Computed values

formula; case; functional; remark; gallium-71 quadrupolar coupling C_Q [MHz]
a-InGaZnO4; "Ga atom (bonded to 5 O; 3.92 Å from the defect) at an O vacancy holding two H (charge 0; as two H on metals; the missing O was bonded to 1 In and 2 Ga; nearest metals Ga at 2.0 Å, Ga at 2.0 Å, In at 2.4 Å, Zn at 2.9 Å and Zn at 3.0 Å)"; HSE06 on r2SCAN geometries; "such values missed their lab check; a learned potential made the glass"; 20.8